We ran DFT-HSE06 on Gd3BiSn4O14 in R-3m and found that its theoretical least direct gap is 4.79 eV and its theoretical band gap with spin-orbit coupling is 4.48 eV.

When Sc3Pd2 in P4/mbm is calculated with DFT-r2SCAN, the elastic constant (C11) is 113 GPa, the elastic constant (C12) is 101 GPa, the elastic constant (C13) is 90.8 GPa, the elastic constant (C33) is 107 GPa, the elastic constant (C44) is 31.9 GPa and the elastic constant (C66) is 17.5 GPa.

We ran r²SCAN+rVV10 on C3H4BN2Cl3 in P-1 and found that its gap slope with pressure is -136 meV/GPa, its theoretical gap slope with log volume is 1.83 eV, its theoretical least direct gap slope with log volume is 1.38 eV and its hydrostatic bulk modulus is 13.5 GPa.

When CsAcO2 in R-3m is calculated with DFT-r2SCAN, the mean Bader basin volume (Cs) is 33.4 Å³, the mean Bader basin volume (Ac) is 22.9 Å³ and the mean Bader basin volume (O) is 17.6 Å³.